Computed values

Task: estimate the PBEsol on HSE06 geometries result for a sodium-on-gallium substitution in hexagonal GaN (charge -1, spin 1/2, about Cs symmetry, nucleus: Na with 4 N at 2.19 to 2.26 Å, part of the defect, 2.26 Å from the atom with the most spin) (remark: the isotropic part lacks core polarization).
Answer: isotropic hyperfine constant A_iso of ²³Na -16.5 MHz and ²³Na axial hyperfine parameter b (with A∥ = a + 2b) 8.14 MHz

Q: What does DD-PBE0 on HSE06 geometries give for Na on In's site in bixbyite In2O3 in Ia-3 (charge -1, spin 1/2, on the In site with 6 O at a mean 2.18 Å, about C1 symmetry, nucleus: Na with 6 O at 2.29 to 2.48 Å, part of the defect, 2.48 Å from the atom with the most spin) (remark: this charge is never the stable one; the isotropic part lacks core polarization)?
A: The isotropic hyperfine constant A_iso of ²³Na is -3.63 MHz and the ²³Na axial hyperfine parameter b (with A∥ = a + 2b) is 1.72 MHz.